First-principles data

At the r2SCAN meta-GGA level, the P-for-Si substitution at the coincidence interface of O-terminated α-quartz SiO2(0001) on tetragonal MoSi2(110) (substituting on the most open Si site, one solute atom per 1.59 nm², matched at 9:7 surface cells, rotated by 19°, SiO2 strained by 4.4% and 4%) (remark: not checked against measurements; an idealized interface, with no sites tried inside the SiO2; the partner has distorted) shows a segregation energy from a substitutional site in bulk MoSi2 (negative if bound) of -0.63 eV.

At the r2SCAN meta-GGA level, C11b MoSi2 with Ru substituted on Mo sites at the (114)[1-10] symmetric tilt grain boundary (substituting on the most open Mo site, one solute atom per 0.81 nm²) (remark: not checked against measurements) shows a segregation energy from a substitutional site in bulk MoSi2 (negative if bound) of -1.07 eV.